Calculated properties

When tetragonal YPd₅Al₂ (No. 139) is calculated with PET-OMat-S (machine-learned potential), the formation energy from the elements is -0.93 eV per atom. We ran DFT (r2SCAN) on tetragonal CaAuZn₂Ga (No. 107) and found that its formation energy from the elements is -0.47 eV per atom. We ran DFT (r2SCAN) on hexagonal Zr₂CdC (No. 194) and found that its formation energy from the elements is -0.66 eV per atom. When triclinic C₁₈H₄F₄N₄Te₄ (No. 2) is calculated with r2SCAN+D4, the formation energy from the elements is -0.02 eV per atom. We ran PET-OMAD-S (machine-learned potential) on Cs2KRbTe6 (Cm) and found that its formation energy from the elements is -0.72 eV per atom. We ran PBEsol+D3 on rhombohedral Rb₄AgH₅ (No. 166) (remark: doubtful: it includes the strain energy of another functional's geometry) and found that its formation energy from the elements is -0.07 eV per atom. We ran MS0 on MgCu2I4 (I-42m) and found that its formation energy from the elements is -0.62 eV per atom. We ran MACE-MPA-0 (machine-learned potential) on monoclinic PbSeS (No. 10) and found that its formation energy from the elements is -0.29 eV per atom. When tetragonal Cs₂KWBrCl₅ (No. 107) is calculated with SevenNet-l3i5 (machine-learned potential), the formation energy from the elements is -1.50 eV per atom. When trigonal NbMoSi₂C₄ (No. 156) is calculated with DFT-PBEsol, the formation energy from the elements is 0.23 eV per atom. When orthorhombic Sc₃Hf₂TaCo₆ (No. 65) is calculated with SevenNet-l3i5 (machine-learned potential), the formation energy from the elements is -0.41 eV per atom. We ran MS-B86bl on tetragonal In₃GaSb₄ (No. 123) and found that its formation energy from the elements is 0.03 eV per atom.